formula & space group & case & method & remark & result \\
\hline
wurtzite AlN alloyed with Sc at 16.7% of cation sites, where Sc-containing and Sc-free basal cation planes alternate & - & no applied stress, Al$_{40}$Sc$_8$N$_{48}$ supercell, polarity inversion in 48 f.u. via the lowest-energy unconstrained route found & DFT (PBEsol) & not checked against measurements & activation barrier for ferroelectric switching 78.5 meV per formula unit \\
3C-SiC & F-43m & Te on C's site, charge +2, no free-carrier scattering, 1e20 defects/cm³ & PBEsol (partly with r²SCAN force constants) + T-matrix and Boltzmann transport & the same calculation in r2SCAN missed its lab check on dopants that give free carriers; the defect's scattering is probably a little low; may not be converged in the phonon mesh & lattice thermal conductivity at 300 K with defect scattering from force-constant changes only 291 W/(m·K) \\
EtOH adsorbed on fluorinated bixbyite In2O3(111), with 3.4 bridging F per nm² & - & molecular adsorbate, areal density 0.56 nm⁻² & HSE06-D3//r²SCAN+rVV10 & not checked against measurements & E$_{ads}$ (negative for stable adsorption) -1.39 eV \\
gas-phase dissociative electron attachment e⁻ + Sc(vinyl)Cl2 → ScCl2 + C2H3⁻ & - & - & r²SCAN-D4//ωB97X-D3(BJ) & not checked against measurements & 0 K thermochemical limit for the reaction 2.99 eV \\
amorphous InGaZnO_x (In/Ga/Zn molar ratio 2/1/2) & - & O atom (bonded to 2 In and 1 Zn; 2.40 Å from the defect) at an O vacancy (charge +2; the missing O was bonded to 2 In, 1 Ga and 1 Zn; nearest metals Zn at 1.9 Å, Ga at 2.0 Å, In at 2.4 Å, In at 2.6 Å and Ga at 3.3 Å) & r2SCAN meta-GGA & not checked against measurements; a learned potential made the glass; without the cell's charged background, about 0.2 eV higher per unit of positive charge; with the core hole its sign may differ & initial-state ΔBE(O 1s) vs. the O mean in the defect-free film -0.36 eV; initial-state chemical shift of the O 1s XPS binding energy from the same atom's defect-free value 0.02 eV \\
Ruddlesden-Popper Ca3Sn2O7 & - & stress-free, space group Cmc21, the ideal Ruddlesden-Popper cell's axes a ≤ b & DFT-LDA & not checked against measurements & mean metal–anion–metal bridging angle between octahedra 145.3 °; max. cell-angle deviation from 90° 1.9 ° \\
InGaZnO4 & P2/m & vacancy of Zn next to interstitial H, with its cations ordered, in its lowest form at each charge & r2SCAN meta-GGA & not checked against measurements & lowest eigenvalue of the elastic dipole tensor in charge state -1, with the Fermi level at the VBM (positive for lattice expansion) -8.7 eV; intermediate principal value of the elastic dipole tensor (positive = expansive) for charge state -1, Fermi level at the VBM -0.6 eV; largest principal elastic dipole component, q = -1, Fermi level referenced to and set at the VBM (positive sign for lattice dilation) 0.5 eV \\
single Al atom on suspended single-layer 1H-WSe$_2$ with one V_Se in the top face & - & adatom arriving from the upper side, at its relaxed position & r²SCAN+rVV10 & this method missed its lab check & height above the mid-plane of the sheet 1.97 Å \\
baddeleyite-type HfO$_2$ & - & Au$_{Hf}$, M$_{tot}$ = 0 μ_B at q = +1, M$_{tot}$ = 1 μ_B at q = 0, metastable state at q = 0 & DD-r²SCAN & one charge is never the lowest (negative U); the host also self-traps holes; such values missed their lab check & vertical transition energy for radiative hole capture, initial charge state 0 0.72 eV; E$_{abs}$ for hole photoemission to the valence band from q = +1 (vertical) 3.38 eV \\
a-SiO$_2$ in the dried state (surface concentration of free OH: 1.4/nm²) with Si sites that are strained and exposed & - & reaction SnCl4 → SnCl3* + Cl* (opening one of the surface's Si-O bonds), surface cell area 1.45 nm², p = 10 Pa & transition-state theory on ωB97M-V//r²SCAN+rVV10 & r2SCAN+rVV10 missed its lab check on sticking probabilities; an unconfirmed saddle; one patch of a glass that a learned potential made; the slab has a lower form; with estimated vibrations & Arrhenius activation energy of the surface reaction starting from the adsorbed state at 250 °C 0.65 eV; log10 of the surface reaction rate constant relative to the adsorbed state, k in s⁻¹, T = 250 °C 6.9; base-10 logarithm of the reverse rate coefficient in s⁻¹ at 250 °C -8.3; lg of the reactive collision probability at the surface at 250 °C -2.4 \\
AlN & F$\bar{4}$3m & In_Al at the (111) intrinsic stacking fault, in the q = 0 charge state & r²SCAN (VASP) & not checked against measurements & segregation energy at the site closest to the fault plane (negative = bound) 0.152 eV; ΔE$_{seg}$ (most favorable site near the fault, negative = segregation favored) -0.001 eV; change in the fault energy per 1% of sites (of the Al sites, estimated for a dilute random solution) 3.0 mJ/m² \\
Si(111), with one H on each top Si atom & - & etch step (*Si)SiI3 + HF(g) + H2O(g) → *SiH + H2O(g) + SiI3F(g) (HF breaking the last Si-Si back bond, with H2O as the proton's relay), 1.15 nm² cell & r²SCAN+rVV10 & its k-points omit Γ, so the gap may be too wide & calculated HOMO–LUMO gap of the thin slab before the step, including surface states 1.43 eV; calculated thin-slab E$_{gap}$ incl. surface states after reaction and desorption of any volatile product 1.43 eV \\
H-terminated Ge(100)-(2×1), one H per surface dimer atom & - & reaction GeH4 → GeH3* + H*, surface cell area 1.28 nm², p = 10 Pa & transition-state theory on optB88-vdW//r²SCAN+rVV10 & r2SCAN+rVV10 missed its lab check on sticking probabilities; with estimated vibrations & log10 of the surface reaction rate constant relative to the adsorbed state, k in s⁻¹, T = 250 °C -2.7 \\
vacancy-compensated Sb-doped Pca2₁ Hf$_{0.5}$Zr$_{0.5}$O$_2$, Sb on 18.8% of cation sites and vacancies on 4.69% of O sites & - & cell relaxed to zero stress, single Hf$_{13}$Zr$_{13}$Sb$_6$O$_{61}$ SQS, all units switched together through Pbcm, oxygen penetrating the cation planes & HSE06 on r²SCAN+rVV10 geometries & - & calculated energy band gap (at the transition state) 2.70 eV \\
amorphous InGaZnO_x (In/Ga/Zn molar ratio 5/1/3) & - & In atom (bonded to 5 O at 2.06 to 2.22 Å), quenched sample no. 4, free of defects & HSE06 on r²SCAN geometries & such values missed their lab check, which had only other elements; a learned potential made the glass; the sign means little, as η is near 1 & C_Q(¹¹⁵In) 284 MHz \\
reaction N2* → 2 N* on Si-terminated hexagonal MoSi2(10-11) & - & - & r²SCAN+rVV10//rev-vdW-DF2 & the same calculation in rev-vdW-DF2 missed its lab check; the surface itself rearranges & intrinsic activation energy of the surface step, from the adsorbed reactant 0.71 eV \\
gamma-MgAgSb & - & r2SCAN-relaxed structure & PBEsol + Boltzmann transport with a constant relaxation time & the same calculation in r2SCAN missed its lab check on Hall coefficients for a constant mean free path; without dispersion, so weakly bound layers or chains may lie too far apart; the mean Hall coefficient's sign depends on the scattering that is assumed & ordinary R$_H$ (295 K, B → 0) -0.549 ×10⁻¹⁰ m³/C \\
amorphous Ta2O5 with 4.7 OH per nm² & - & tetrakis(dimethylamido)molybdenum adsorbed, 1.27 nm² cell & rev-vdW-DF2//r²SCAN+rVV10 & not checked against measurements; one patch of a glass that a learned potential made; the slab has a lower form & adsorption energy of the intact molecule, negative when bound -1.38 eV \\
Aurivillius-phase SrBi$_2$Ta$_2$O$_9$ & Cmc2$_1$ & Zn$_{Ta}$ & G0W0@r²SCAN + r²SCAN relaxation energies & a charge may not be stable; the host's gap is unsure; the carriers probably lie mostly on the host's atoms; not converged with the cell's size; not checked against measurements & transition level ε(2+/+) measured from the VBM 0.64 eV; transition level ε(+/0) measured from the VBM 0.98 eV \\
aqueous-phase H$_2$O$_2$ oxidation of the SiF$_3$-Si(SiH$_3$)$_3$ cluster model of Si at its Si-Si bond & - & 1 M etchant, +3 explicit H2O, multi-step oxidation & PBE0-D3(BJ)/SMD//B3LYP-D4 & this method missed its lab check; the change with temperature is unreliable & common logarithm of the transition-state theory (TST) rate per bond per second in 1 molar etchant at 80 °C 5.0 \\
gas-phase dissociation MoCl4(NMe2)⁺ → MoCl4 + NMe2⁺ & - & - & ωB97M-V//ωB97X-D3(BJ) & not checked against measurements; a ground state's spin is unsure; the ion is taken intact, though it has a lower isomer & D(0 K) 1.93 eV \\
substitutional V on the Mo site in freestanding monolayer 2H-MoSe$_2$ & - & - & r²SCAN+rVV10 & a lower bound, as the guest's own compounds aren't counted; not checked against measurements & ΔE$_f$, neutral charge state, Mo-rich, V supplied by bcc V 0.16 eV; ΔE$_f$, neutral charge state, Se-rich, V supplied by bcc V -1.88 eV \\
the aqueous cleavage of the Ge-Si bond of Ge(SiH3)(OH)2-SiH3 (a cluster model of SiGe) by acid hydrolysis with H3O⁺ & - & 3 further explicit waters, etchant at 1 mol/L, direct path with no adduct & r²SCAN-D4/SMD//B3LYP-D4 & this method missed its lab check; probably too high, as the hydronium must stay beside the bond; ωB97M-V's barriers for Ge and SiGe are far above those from measured etch rates & Gibbs energy of activation at 25 °C taken as the largest increase from the reactants or any preceding minimum 182.5 kJ mol⁻¹; common logarithm of the transition-state theory (TST) rate per bond per second in 1 molar etchant at 25 °C -19.2 \\
SiIN(CH$_3$)$_2$* → N(CH$_3$)$_2$* + SiI* on the Si-terminated C49-TiSi$_2$(021) surface (a < c < b) & - & - & optB88-vdW//rev-vdW-DF2 & not checked against measurements & Δ$_r$E for separately adsorbed species -0.36 eV \\
CHCCHCCF$_2$_ads → CCCHCCF$_2$_ads + H_ads on aluminum-terminated theta-phase CuAl$_2$(001) & - & - & rev-vdW-DF2 & this method missed its lab check & intrinsic activation energy of the surface step, from the adsorbed reactant 1.42 eV; E$_{TS}$ − E(gas-phase reactant) -2.46 eV \\
atomic fluorine adsorbed on the clean (0001) facet of Re & - & surface coverage 0.95 /nm² & RPBE & the same calculation in r2SCAN+rVV10 missed its lab check & E$_{ads}$ (negative for stable adsorption) -3.91 eV; adsorption energy with respect to 1/2 F$_2$(g) -2.93 eV \\
ionizing electron–Ge(SH)$_4$ collision in the gas phase that yields the Ge(SH)$_3$ cation, a neutral SH fragment and 2 free electrons & - & - & CCSD(T)//ωB97X-D3(BJ) & not checked against measurements & 0 K thermochemical limit for the reaction 10.10 eV \\
Ruddlesden-Popper Sr$_3$Ti$_2$O$_7$ with 2 Sr replaced by K and 2 Ti replaced by Ta per 2 formula units & - & most favorable arrangement found, C2 symmetry, no external stress & HSE06 on r²SCAN+rVV10 geometries & not checked against measurements & calculated energy band gap 3.68 eV \\
β-Si$_3$N$_4$ (0001) surface with NH$_2$ and NH densities of 6.0 and 6.0 nm⁻², respectively & - & reaction N-Hf(NEtMe)3* + N2H4 → N-Hf(NEtMe)2(NHNH2)* + HNEtMe (co-reactant's ligand exchange; following N-H* + Hf(NEtMe)4 → N-Hf(NEtMe)3* + HNEtMe; the grafted Hf is bonded to one NH and one NH2 of the surface), 1.50 nm² supercell & r²SCAN+rVV10 & - & difference in zero-point energy between the transition state and the adsorbed state -0.16 eV; ΔE$_{ZPE}$ of the TS with respect to the separated reactants -0.12 eV; ΔZPE_ads before reaction 0.04 eV; ΔZPE of reaction (separated reactants → separated products) 0.00 eV \\
ion-pair dissociation channel e⁻ + P$_2$H$_4$ → PH$_2$⁻ + PH$_2$⁺ + e⁻ (gas phase) & - & parent molecule: diphosphane & r²SCAN-D4//ωB97X-D3(BJ) & not checked against measurements & 0 K thermochemical limit for the reaction 11.30 eV \\
Ir(CH$_2$CHCH$_2$)$_3$(ads) → Ir(CH$_2$CHCH$_2$)$_2$(ads) + CH$_2$CHCH$_2$(ads) on Ir(211) & - & - & harmonic transition-state theory on r²SCAN+rVV10//rev-vdW-DF2 & the same calculation in rev-vdW-DF2 missed its lab check on barriers & log10 of the forward rate coefficient in s⁻¹ at 200 °C 10.7; log10 of the forward rate coefficient in s⁻¹ at 300 °C 11.1; log10 of the forward rate coefficient in s⁻¹ at 400 °C 11.4; log10 of the reverse rate constant in s⁻¹ at 300 °C, per site at unit coverages -3.1; log10 of the reactive sticking probability at 300 °C 0.0 \\
Zn(C$_2$H$_5$)* → Zn* + C$_2$H$_5$* on Ni(111) & - & - & optB88-vdW//rev-vdW-DF2 & the same calculation in rev-vdW-DF2 missed its lab check & intrinsic activation energy of the surface step, from the adsorbed reactant 0.75 eV \\